Simulation summary

Within r²SCAN, the (110) surface of L10 NiPt in P4/mmm (9.5 Å film) is found to have a workfunction of 5.25 eV. Within r²SCAN+D3(BJ), a two-dimensional structure of Hg₃AsSe₃SI in P6₃mc (3L) is found to have a hole effective mass (harmonic mean over directions) of 0.519 mₑ. Within PET-OMat-S (machine-learned potential), TiRuNiAl in P4mm is found to have a G_Hill of 87.89 GPa, a Young's modulus E in the Hill approximation of 226.3 GPa, an elastic constant C11 of 289.2 GPa, an elastic constant C12 of 126.8 GPa, an elastic constant C13 of 114.3 GPa and an elastic constant C33 of 308.9 GPa. ScGaAl2N4 in Pm (under +1.6% of biaxial strain in the (001) plane ({10-10} on the underlying hexagonal axes)) was studied in LDA, where its calculated width of the largest electronic gap close to E_F equals 2.855 eV and its calculated HOMO-LUMO energy gap ΔE_HL equals 2.855 eV. Within PBE+D3(BJ), a two-dimensional structure of arsenic(III) sulfide (As₂S₃) in P1̄ (2L) is found to have an average nearest-neighbor distance of 2.290 Å, a vertical height h between the lowest and highest atoms of 7.386 Å and an average interlayer distance d of 4.825 Å. the (112̄0) CoPd surface in P6̄m2 (9.3 Å thick layer) was studied in GGA-PBEsol, where its DOS within ~0.2 eV of E_F equals 1.256 states/eV per atom, its spin polarization near E_F equals -78.04 % and its maximum atom-resolved spin moment equals 1.984 Bohr magnetons. A neutral Ge-on-Si antisite (site 4 of 7) in Ge5Si7 in P3m1 (48-atom cell, Si-rich) was studied in GGA-PBE, where its energy of formation equals -0.07 eV. SiGe₅N₈ in R3̄m was studied in GGA-PBEsol, where its hole effective mass (harmonic mean over directions) equals 0.762 mₑ and its enthalpy of mixing ΔH_mix from the Fd3̄m end members Si₃N₄ and Ge₃N₄ equals 1.038 meV atom⁻¹. Within LDA, a two-dimensional structure of 3R-niobium disulfide (2L) is found to have a workfunction of 6.40 eV. Within LDA, Rb₄CaCd₃Cl₁₂ in Im3̄m is found to have a hole effective mass (harmonic mean over directions) of 0.697 mₑ. Within r²SCAN+D3(BJ), selenium (Se) in C2 is found to have a unit-cell parameter a of 7.488 Å, a lattice parameter b of 4.327 Å, a c-axis lattice parameter of 5.021 Å, a density of 4.835 g/cm^3, an average nearest-neighbor distance of 2.383 Å and a mean bond length at the Se site for 2-fold coordination of 2.383 Å. Experiment gives Se (hexagonal, P3121) a density of 4.8 g/cm³ (300 K). Substitutional N on the O site (N_O) (site 4 of 5) in lanthanum metaphosphate (LaP₃O₉) in C222₁ (on 1 of 18 sublattice sites) was studied in r²SCAN+D4, where its total spin moment per cell equals 1 Bohr magnetons. Substitutional Bi on the Sn site (Bi_Sn) (4-fold site) in Sn₅C₃ in P4̄3m (on 1 of 20 sublattice sites) was studied in optB86b-vdW (remark: doubtful: it includes the strain energy of another functional's geometry), where its substitutional energy equals 0.20 eV. Within HSE, K₂PdAs₂ in Cmcm is found to have a calculated energy gap of 1.55 eV. A neutral missing O atom (v_O) (site 1 of 4) in Ti₂GeSiO₈ in C2 (relative to the pure elements, supercell of 24 atoms) was studied in GGA-PBEsol, where its energy of formation equals 3.68 eV. Within GGA-PBEsol, the (11-20) surface of NiTeSe in P3m1 (3.7 Å film) is found to have an electron affinity χ of 4.31 eV.